Computed values

MoNi (space group Pmma), +2.25% shear strain between [001] and [100]
functional: DFT-LDA
N(E) within ~0.2 eV of EF: 0.900 states/eV per atom
mean Fermi speed: 3.241 10⁵ m/s

MnAlPb (space group I4mm)
functional: DFT-LDA
remark: doubtful: it relaxed to a cell whose proportions differ from the given one's by over 8%
N(E) within ~0.2 eV of EF: 0.549 states/eV per atom
mean Fermi speed: 5.486 10⁵ m/s
near-EF spin polarization: -24.00 %
highest spin moment of any atom: 3.447 μ_B

hexagonal LaPt₃Cu₂ (space group P6/mmm)
functional: SG4
N(E) within ~0.2 eV of EF: 0.497 states/eV per atom

LaMgGa2Al (space group I-4m2)
functional: HSE06 hybrid DFT
N(E) within ~0.2 eV of EF: 0.417 states/eV per atom